First-principles data

r²SCAN predicts that Sc4BiSe2 (space group Cmcm) has a mean atomic volume of 22.7 Å³ per atom.

a search for surface states (r2SCAN) predicts that BaCu2SnSe4 (space group Ama2) (face: (0 1 0), atoms: as cut) has a computed energy range of the band gap covered by surface states of 0.76 eV.

HSE06 gives Cu2CdSnSe2S2 (space group C2) a computed lowest direct bandgap of 0.85 eV and a computed band-gap energy (incl. SOC) of 0.83 eV.

r2SCAN+D4 predicts that a Bi3SbS6(10-3) slab (space group P21/m) has a surface energy per unit area of 0.29 J/m².